DFT results

Ag2FeInO4 [C2/m] / N12 (remark: doubtful: it includes the strain energy of another functional's geometry) / ΔE_f -0.81 eV per atom
monoclinic Al4SbN3 [P21] / PET-OMAD-S+D3(BJ) (machine-learned potential) / ΔE_f -0.85 eV per atom
MgCrO2 [P4/mmm] / BLYP (remark: not the ground state) / ΔE_f -2.11 eV per atom
monoclinic Sr2SbSnP [P21/m] / DFT (PBEsol) / ΔE_f -0.79 eV per atom